First-principles data

compound	theory	nearest-neighbor distance from adsorbate Ru to surface Ru [angstrom]	shortest C-Ru distance (adsorbate C, surface Ru) [angstrom]	shortest O-Ru distance (adsorbate O, surface Ru) [angstrom]	length of the longest Ru-C bond within the adsorbed species [angstrom]	d(C–C) in the adsorbate [angstrom]	r(Ru–H) within the adsorbate [angstrom]
Ru(C2H5)(CO) adsorbed on Ru(10-11)	rev-vdW-DF2	2.52	2.19	2.19	2.34	1.49	1.89